DFT results

DFT (r2SCAN) predicts that orthorhombic BGeLa2Rh6 (Pmmn) has a quadrupole coupling size (Ge) of 10.6 MHz, a highest NQR line (Ge) of 1.76 MHz, a field gradient Vzz (B) of 0.31 ×10²¹ V/m², a field gradient's asymmetry (B) of 0.60, a quadrupole coupling size (B) of 0.301 MHz and a highest NQR line (B) of 0.159 MHz.
DFT (r2SCAN) gives monoclinic C4H12Cl4S2Zr (Cc) a r2SCAN gap without the coupling of 3.45 eV.
DFT (r2SCAN) predicts that rhombohedral Al2Ba3Mg7 (R-3m) has an absorption of a small sphere in water (400 to 700 nm) of 19 μm²/μm³ and an absorption of a small sphere in water (700 to 1350 nm) of 5.4 μm²/μm³.
r2SCAN+rVV10 predicts that triclinic C8H12N2O3 (P-1) has an elastic constant (C44) of 10.2 GPa, an elastic constant (C55) of 5.9 GPa, an elastic constant (C66) of 3.4 GPa, an elastic constant (C14) of 0.3 GPa, an elastic constant (C15) of 2.0 GPa and an elastic constant (C16) of 0.3 GPa.